{"formula": "hexagonal trisodium antimonide", "sg": "P6_3/mmc", "case": "(0001) slab, 14.3 Å thin film", "xc": "PBE+D3", "electron affinity [eV]": 1.7, "lab value": "Na3Sb (hexagonal, P63/mmc): electron affinity = 2.5 eV (n-type)"}
{"formula": "Ga4TeSeS2", "sg": "Cm", "case": "two-dimensional structure, 2 layers thick", "xc": "rev-vdW-DF2", "mean electron effective mass [electron masses]": 0.18}